At the ωB97M-V//r2SCAN+rVV10 level, NiCp2 adsorbed on Si(100)-(2×1), with one OH and one H on each dimer, and every OH on the same side of the row (coverage 0.85 per nm², reacted: 2 of its C on 1 Si, inserted into a surface bond, and in the adsorbate 2 Ni-C bonds opened, and in the surface 1 Si-Si bond opened) (remark: not checked against measurements; other products may be lower) shows an adsorption energy of the reacted state relative to the gas-phase molecule (negative if exothermic) of -0.57 eV.
At the ωB97M-V//r2SCAN+rVV10 level, tBuOH adsorbed on bare monoclinic HfO2(-111) (coverage 0.76 per nm², reacted: split into C4H9O (on Hf) and H (on O), 1 O-H bond opened) (remark: other products may be lower) shows an adsorption energy of the reacted state relative to the gas-phase molecule (negative if exothermic) of -2.06 eV.
According to rev-vdW-DF2//r2SCAN+rVV10, HBr adsorbed on AlN(0001) with NH2 on 3/4 of the top Al atoms and NH3 on the remaining 1/4 (coverage 1.00 per nm², reacted: split into Br (unbound) and H (on N), 1 Br-H bond opened) (remark: not checked against measurements; the slab has an unscreened polarization field; other products may be lower) has an adsorption energy of the reacted state relative to the gas-phase molecule (negative if exothermic) of -1.24 eV.
At the RPBE-D3//r2SCAN+rVV10 level, WCl6 adsorbed on bare anatase TiO2(101) (coverage 0.86 per nm², reacted: split into WCl5 (on O and Ti) and Cl (on Ti), 1 W-Cl bond opened) (remark: not checked against measurements; other products may be lower) shows an adsorption energy of the reacted state relative to the gas-phase molecule (negative if exothermic) of -1.38 eV.
At the vdW-DF2 level, ruthenocene on a clean rhodium (111) surface (coverage 1.01 per nm², reacted: split into RuC10H8 (on Rh) and 2 × H (on Rh), 2 C-H bonds opened) (remark: the same calculation in r2SCAN+rVV10 missed its lab check; other products may be lower) shows an adsorption energy of the reacted state relative to the gas-phase molecule (negative if exothermic) of -0.69 eV.
At the vdW-DF2 level, H2S on Mo(110) precovered with 0.5 ML O in threefold hollow sites, (2×1) cell (coverage 0.89 per nm², reacted: split into SH (on Mo) and H (on Mo), 1 S-H bond opened) (remark: not checked against measurements; other products may be lower) shows an adsorption energy of the reacted state relative to the gas-phase molecule (negative if exothermic) of -1.13 eV.
At the rev-vdW-DF2 level, SiH3(NMe2) adsorbed on bare Pt(111) (coverage 0.94 per nm², reacted: split into SiC2H6N (on Pt) and 3 × H (on Pt), 3 Si-H bonds opened) (remark: the same calculation in r2SCAN+rVV10 missed its lab check) shows an adsorption energy of the reacted state relative to the gas-phase molecule (negative if exothermic) of -4.00 eV.
According to ωB97M-V//r2SCAN+rVV10, GaEt3 adsorbed on bare Ge(100), with buckled dimers (p(2×2)) (coverage 0.78 per nm², reacted: split into GaC4H10 (on Ge) and C2H5 (on Ge), 1 Ga-C bond opened) (remark: the same calculation in r2SCAN+rVV10 missed its lab check; other products may be lower) has an adsorption energy of the reacted state relative to the gas-phase molecule (negative if exothermic) of -2.46 eV.
At the RPBE level, H2O2 adsorbate on a clean TiN(100) substrate (coverage 0.86 per nm², reacted: split into 2 × OH (on Ti), 1 O-O bond opened) (remark: the same calculation in r2SCAN+rVV10 missed its lab check; other products may be lower) shows an adsorption energy of the reacted state relative to the gas-phase molecule (negative if exothermic) of -4.92 eV.
At the r2SCAN+rVV10 level, Cl2 on an otherwise clean Ti(0001) surface (coverage 0.84 per nm², reacted: split into 2 × Cl (on Ti), 1 Cl-Cl bond opened) (remark: this method missed its lab check; the slab's magnetism is unchecked; the slab's magnetism is probably much exaggerated) shows an adsorption energy of the reacted state relative to the gas-phase molecule (negative if exothermic) of -7.77 eV.
According to RPBE, HI on an otherwise clean Ir(111) surface (coverage 0.98 per nm², reacted: split into I (on Ir) and H (on Ir), 1 I-H bond opened) (remark: the same calculation in r2SCAN+rVV10 missed its lab check; other products may be lower) has an adsorption energy of the reacted state relative to the gas-phase molecule (negative if exothermic) of -1.66 eV.
According to ωB97M-V//r2SCAN+rVV10, amorphous SiO2 bearing 4.1 OH per nm², with adsorbed SiCl2 (coverage 0.69 per nm², reacted: its Si on 1 O and 1 Si, inserted into a surface bond, and in the surface 1 Si-O bond opened) (remark: the same calculation in r2SCAN+rVV10 missed its lab check; one small patch, and a learned potential made the glass; the surface is metastable, as it has a lower form; other products may be lower) has an adsorption energy of the reacted state relative to the gas-phase molecule (negative if exothermic) of -1.84 eV.
At the HSE06-D3//r2SCAN+rVV10 level, AlMe3 adsorbed on hydroxylated α-Al2O3(1-102), with 4.1 terminal OH and 4.1 bridging OH per nm² (coverage 0.82 per nm², reacted: split into AlC2H6 (on Al and O) and CH3 (on Al), 1 Al-C bond opened) (remark: not checked against measurements; counts from the monomer, though the vapour can be largely dimers; other products may be lower) shows an adsorption energy of the reacted state relative to the gas-phase molecule (negative if exothermic) of -2.52 eV.
According to vdW-DF2, TMSCl on clean RuO2(110) (coverage 0.85 per nm², reacted: split into SiC3H9 (on O) and Cl (on Ru), 1 Si-Cl bond opened) (remark: the same calculation in r2SCAN+rVV10 missed its lab check; other products may be lower) has an adsorption energy of the reacted state relative to the gas-phase molecule (negative if exothermic) of -2.11 eV.
According to r2SCAN+rVV10, (benzene)(1,3-cyclohexadiene)ruthenium adsorbed on bare RuAl(110) (coverage 1.00 per nm², reacted: split into RuC12H13 (on Al and Ru) and H (on Ru), 3 Ru-C and 1 C-H bonds opened) (remark: this method missed its lab check; other products may be lower) has an adsorption energy of the reacted state relative to the gas-phase molecule (negative if exothermic) of -3.42 eV.
At the rev-vdW-DF2//r2SCAN+rVV10 level, acetic acid adsorbed on hydroxylated bixbyite Y2O3(111), with 3.1 bridging OH per nm² (coverage 0.52 per nm², reacted: split into C2H3O2 (on Y) and H (on O), 1 O-H bond opened) (remark: not checked against measurements; other products may be lower) shows an adsorption energy of the reacted state relative to the gas-phase molecule (negative if exothermic) of -2.45 eV.
According to HSE06-D3//r2SCAN+rVV10, adsorbed HCHO on the Si0.5Ge0.5(100)-2×1 surface with singly H-terminated dimers (one H per dimer atom) (coverage 0.82 per nm², reacted: CH3O (with H from the surface, on Si)) (remark: not checked against measurements; one random arrangement of the alloy; other products may be lower) has an adsorption energy of the reacted state relative to the gas-phase molecule (negative if exothermic) of -2.10 eV.
At the vdW-DF2 level, MeSO3H adsorbed on bare θ-TaN(0001), ending in Ta (coverage 1.12 per nm², reacted: split into CH3 (on Ta), S (on Ta), 2 × O (on Ta) and OH (on Ta), 1 S-C and 3 S-O bonds opened) (remark: the same calculation in r2SCAN+rVV10 missed its lab check; the surface is metastable, as it has a lower form; other products may be lower) shows an adsorption energy of the reacted state relative to the gas-phase molecule (negative if exothermic) of -14.94 eV.
According to rev-vdW-DF2, NH adsorbed on Ru(0001) bearing a monolayer H overlayer in fcc hollows (coverage 0.99 per nm², reacted: NH2 (with H from the surface, on Ru)) (remark: not checked against measurements; other products may be lower) has an adsorption energy of the reacted state relative to the gas-phase molecule (negative if exothermic) of -4.41 eV.
According to r2SCAN+rVV10, thiophene adsorbed on bare Co(0001) (coverage 1.19 per nm², reacted: its S on 2 Co, 1 of its C on 3 Co, 3 of its C on 1 Co, rearranged, and in the adsorbate 1 S-C bond opened) (remark: this method missed its lab check; other products may be lower) has an adsorption energy of the reacted state relative to the gas-phase molecule (negative if exothermic) of -2.58 eV.
According to RPBE, B2H6 on the bare (001) surface of TiSi2 in the C54 structure (coverage 0.64 per nm², reacted: 1 of its B on 1 Ti, 1 of its B on 1 Si and 1 Ti, 3 of its H on 1 Ti, rearranged, and in the adsorbate 1 B-H bond opened) (remark: not checked against measurements; the thin slab distorts; the surface is metastable, as it has a lower form; other products may be lower) has an adsorption energy of the reacted state relative to the gas-phase molecule (negative if exothermic) of -0.62 eV.
At the r2SCAN+rVV10 level, SiCl4 on the bare (0001) facet of hexagonal La2O3 (coverage 0.83 per nm², reacted: split into SiCl3 (on La and O) and Cl (on La), 1 Si-Cl bond opened) (remark: not checked against measurements; other products may be lower) shows an adsorption energy of the reacted state relative to the gas-phase molecule (negative if exothermic) of -2.82 eV.
At the r2SCAN+rVV10 level, HCl/β-Si3N4(10-10) (clean surface) (coverage 0.76 per nm², reacted: split into Cl (on Si) and H (on N), 1 Cl-H bond opened) (remark: not checked against measurements; other products may be lower) shows an adsorption energy of the reacted state relative to the gas-phase molecule (negative if exothermic) of -4.26 eV.
At the vdW-DF2 level, H2 on an otherwise clean W(110) surface (coverage 0.88 per nm², reacted: split into 2 × H (on W), 1 H-H bond opened) (remark: the same calculation in r2SCAN+rVV10 missed its lab check; other products may be lower) shows an adsorption energy of the reacted state relative to the gas-phase molecule (negative if exothermic) of -1.00 eV.
According to r2SCAN+rVV10, SiCl4 on pristine rutile-type SnO2(110) (coverage 0.78 per nm², reacted: split into SiCl3 (on O and Sn) and Cl (on Sn), 1 Si-Cl bond opened) (remark: not checked against measurements; depends on the slab's thickness; other products may be lower) has an adsorption energy of the reacted state relative to the gas-phase molecule (negative if exothermic) of -2.90 eV.
According to RPBE, Br2/CoSi2(111), clean surface, Si-Co-Si trilayer termination (coverage 0.91 per nm², reacted: split into 2 × Br (on Co and Si), 1 Br-Br bond opened) (remark: not checked against measurements) has an adsorption energy of the reacted state relative to the gas-phase molecule (negative if exothermic) of -2.61 eV.
According to HSE06-D3//r2SCAN+rVV10, HCl adsorbed on fluorinated wurtzite ZnO(10-10), with 11.9 F per nm² (coverage 0.75 per nm², reacted: split into Cl (on Zn) and H (on O), 1 Cl-H bond opened) (remark: not checked against measurements; the surface is metastable, as it has a lower form; other products may be lower) has an adsorption energy of the reacted state relative to the gas-phase molecule (negative if exothermic) of -1.57 eV.
According to rev-vdW-DF2, SiH4 on an otherwise clean Cu(100) surface (coverage 0.99 per nm², reacted: split into SiH2 (on Cu) and 2 × H (on Cu), 2 Si-H bonds opened) (remark: the same calculation in r2SCAN+rVV10 missed its lab check; other products may be lower) has an adsorption energy of the reacted state relative to the gas-phase molecule (negative if exothermic) of -0.46 eV.
According to HSE06-D3//r2SCAN+rVV10, SF6 adsorbate on a clean GaN(10-10) substrate (coverage 1.01 per nm², reacted: split into SF3 (on N), F (on N) and 2 × F (on Ga), 3 S-F bonds opened) (remark: not checked against measurements; other products may be lower) has an adsorption energy of the reacted state relative to the gas-phase molecule (negative if exothermic) of -2.40 eV.
According to r2SCAN+rVV10, InMe3 adsorbed on hydroxylated bixbyite In2O3(111), with 3.4 bridging OH per nm² (coverage 0.56 per nm², reacted: split into InC2H6 (on O) and CH3 (on O), 1 In-C bond opened) (remark: not checked against measurements; electrons probably enter the slab's conduction band, so it's sensitive to the cell and method; other products may be lower) has an adsorption energy of the reacted state relative to the gas-phase molecule (negative if exothermic) of -1.67 eV.